r²SCAN gives trigonal Rh3Sc2Sn (P-3m1) a mean interband ε2 from 800 to 2500 nm of 28. r²SCAN gives tetragonal AuPt3Sc2Si4 (P-4m2) a mean interband ε2 from 800 to 2500 nm of 22. r²SCAN predicts that orthorhombic IrPt5 (Cmmm) has a mean interband ε2 from 800 to 2500 nm of 67. r²SCAN predicts that rhombohedral Au3Ca2Sr2 (R-3m) has a mean interband ε2 from 800 to 2500 nm of 37. r²SCAN gives NbNiRuZn (I-4m2) a mean interband ε2 from 800 to 2500 nm of 30. r²SCAN predicts that ThCu2Sn2 (P4/nmm) has a mean interband ε2 from 800 to 2500 nm of 40. r²SCAN gives multilayer C2Ti3 MXene a mean interband ε2 from 800 to 2500 nm of 30. r²SCAN predicts that hexagonal Ni2RhZn3Zr3 (P-62m) has a mean interband ε2 from 800 to 2500 nm of 39. r²SCAN gives hexagonal ScY3 (P-6m2) a mean interband ε2 from 800 to 2500 nm of 26. r²SCAN gives hexagonal Ir6MoRh (P-6m2) a mean interband ε2 from 800 to 2500 nm of 69. r²SCAN predicts that orthorhombic PtRhY2 (Amm2) has a mean interband ε2 from 800 to 2500 nm of 25. r²SCAN gives Ag5Au2Bi (Immm) a mean interband ε2 from 800 to 2500 nm of 44. r²SCAN predicts that orthorhombic Fe3NiTi4 (Pmmm) has a mean interband ε2 from 800 to 2500 nm of 28. r²SCAN gives monoclinic ordered RhSn0.25Ge0.75 (Pm) a mean interband ε2 from 800 to 2500 nm of 14. r²SCAN gives tetragonal In9ScY2 (P4/mmm) a mean interband ε2 from 800 to 2500 nm of 36. r²SCAN+rVV10 predicts that orthorhombic La4PTe3 (Cmmm) has a mean interband ε2 from 800 to 2500 nm of 15. r²SCAN predicts that monoclinic IrNi2Sn4 (C2/m) has a mean interband ε2 from 800 to 2500 nm of 27. r²SCAN gives hexagonal NiRh2Zn3Zr3 (P-62m) a mean interband ε2 from 800 to 2500 nm of 47. r²SCAN gives hexagonal AuC2PSc4 (P-6m2) a mean interband ε2 from 800 to 2500 nm of 13. r²SCAN gives PaCuSi (P63/mmc) a mean interband ε2 from 800 to 2500 nm of 38. r²SCAN+rVV10 predicts that tetragonal Bi4GeSc5 (I4/m) has a mean interband ε2 from 800 to 2500 nm of 21. r²SCAN predicts that Pd9AgBi2 (P4/mmm) has a mean interband ε2 from 800 to 2500 nm of 56. r²SCAN gives monoclinic Au6Ga2Zn (C2/m) a mean interband ε2 from 800 to 2500 nm of 59. r²SCAN gives orthorhombic Ir3Mg2V (Cmmm) a mean interband ε2 from 800 to 2500 nm of 41.